| Crystal | Space group | Functional | Result |
|---|---|---|---|
| RbCuPdSe5 | P2_1/m | HSE06 with spin-orbit coupling | excess of the least direct gap over the band gap by HSE06 with spin-orbit coupling 0.08 eV; narrowing of HSE06's band gap by spin-orbit coupling 0.01 eV |
| Mo3Ni20B6 | Imm2 | DFT (r2SCAN) | volume 9.9 Å³ per atom |
| Tl2TiO5 | Pnma | r²SCAN+rVV10 | volume 12.7 Å³ per atom |
| Li3La2As3 | P6_3/mcm | r²SCAN+rVV10 | density 4.33 g/cm³; energy above competing phases 132 meV/atom; cohesive energy 4.02 eV/atom |